Computed values

According to PET-OMat-S (machine-learned potential), Cd substituting for In in Hf2TiInC (space group P2/m) (1 in 6) has a substitution energy of 0.23 eV.
At the DFT (PBEsol) level, Bi substituting for Te (next to 4 Pb and 2 Sn) in Pb3SnSe2Te2 (space group P1) (1 in 8) shows a substitution energy of 1.29 eV.
At the GAM level, Pd substituting for Ni in Ni2SiO4 (space group Fd-3m) (1 in 8) (remark: doubtful: it includes the strain energy of another functional's geometry) shows a substitution energy of 1.84 eV.
At the r2SCAN+SOC level, Ga_Zn in BaLaZn2Si2 (space group P-3m1) (1 out of 8) shows a substitution energy of -0.35 eV.
According to rVV10, Ti_Sb (site 1 of 2) in GeSb2Te4 (space group R3m) (1 out of 8) has a substitution energy of -0.87 eV.
According to HSE06 hybrid DFT, Zn_Cu in Ag3Cu (space group P-6m2) (1 out of 9) has a substitution energy of -0.42 eV.
According to DFT (PBEsol), In_Sn in Ti5Ga2Sn (space group Fmmm) (1 out of 4) has a substitution energy of 0.97 eV.
According to HSE06 hybrid DFT, Al_Si (site 6 of 14) in ordered Ge0.125Si0.875 (space group P1) (1 out of 28) (remark: doubtful: it includes the strain energy of another functional's geometry) has a substitution energy of 1.09 eV.
At the r2SCAN meta-GGA level, In substituting for Zn in Hf3Pd3Zn2 (space group P63/mcm) (1 in 8) shows a substitution energy of -0.07 eV.
According to TM, C_N (next to 4 Ga) in ordered Ga0.8Al0.2N (space group Imm2) (1 out of 25) (remark: doubtful: it includes the strain energy of another functional's geometry) has a substitution energy of 3.57 eV.
According to r2SCAN meta-GGA, Hf substituting for Sc in MgLaSc2Pd4 (space group R-3m) (1 in 8) has a substitution energy of 0.56 eV.
According to PET-OMAD-S+D3(BJ) (machine-learned potential), Li substituting for Mg in CsK3Mg2Pb2 (space group Pm) (1 in 8) has a substitution energy of 0.08 eV.
According to PET-OMat-S (machine-learned potential), S_Te (site 2 of 5) in ordered W0.25Mo0.75Se0.75Te1.25 (space group P1) (1 out of 10) (remark: doubtful: it includes the strain energy of another functional's geometry) has a substitution energy of -0.94 eV.
At the r2SCAN meta-GGA level, B substituting for C (site 3 of 5) in WTi2Si2C5 (space group R3m) (1 in 20) shows a substitution energy of 1.95 eV.
At the PET-OMat-S (machine-learned potential) level, Si_Hg in α-HgS (1 out of 12) (remark: doubtful: it includes the strain energy of another functional's geometry) shows a substitution energy of 1.01 eV.
At the r2SCAN meta-GGA level, P_N (site 3 of 3) in Ti6CN5 (space group P-3m1) (1 out of 20) shows a substitution energy of 4.15 eV.
According to r2SCAN+rVV10, As substituting for N in Co3N (space group P6322) (1 in 6) (remark: doubtful: it includes the strain energy of another functional's geometry) has a substitution energy of 1.70 eV.
According to r2SCAN+D3(BJ), C substituting for O in KBaTa2O6 (space group I4/mmm) (1 in 18) has a substitution energy of 6.27 eV.
At the MACE-MPA-0 (machine-learned potential) level, Pt substituting for Ir (site 2 of 2) in Zr2CrIr2CuAl2 (space group P-4m2) (1 in 8) shows a substitution energy of -0.28 eV.
According to HSE06 hybrid DFT, La substituting for Sr in SrY3Zn4 (space group P4/mmm) (1 in 4) has a substitution energy of -0.55 eV.
According to DFT (PBEsol), F substituting for O (4-fold site) in KAgCO3 (space group Ibca) (1 in 12) has a substitution energy of 1.23 eV.
According to PET-OMat-S (machine-learned potential), Ag substituting for Ni (site 3 of 3) in Pt6Ni5Si (space group C2/m) (1 in 15) has a substitution energy of 1.02 eV.
According to DFT (PBEsol), Fe substituting for Zr in ZrS (space group P4/nmm) (1 in 16) has a substitution energy of 2.11 eV.
At the r2SCAN meta-GGA level, Sn_Ti in C54 TiSi2 (space group Fddd) (1 out of 12) shows a substitution energy of 5.12 eV.
At the SG4 level, Zn substituting for Al (site 1 of 2) in Sc4Al3N7 (space group C2/m) (1 in 9) shows a substitution energy of 3.69 eV.
According to HSE06 hybrid DFT, Mo_Cu in stannite Cu2HgSiTe4 (1 out of 8) (remark: doubtful) has a substitution energy of 3.35 eV.
According to r2SCAN meta-GGA, In_Mg in huanzalaite (MgWO4) (1 out of 4) has a substitution energy of 4.13 eV.
According to r2SCAN+rVV10, Ga substituting for Fe in rhombohedral BiFeO3 (space group R3c) (1 in 8) has a substitution energy of -0.79 eV.
At the HSE06 hybrid DFT level, Si_Bi in AuBiOS (space group Cmme) (1 out of 8) shows a substitution energy of -0.62 eV.
At the HSE06 hybrid DFT level, Ag_V in A15 V3Pd (1 out of 24) shows a substitution energy of 1.14 eV.
According to OFR2, Ag_Au (3-fold site) in Sr3Au4Al2 (space group C2/m) (1 out of 12) (remark: doubtful: it includes the strain energy of another functional's geometry) has a substitution energy of 1.00 eV.
At the DFT (PBEsol) level, Rh_Co (6-fold site) in YCo4Al (space group P-6m2) (1 out of 24) shows a substitution energy of -0.24 eV.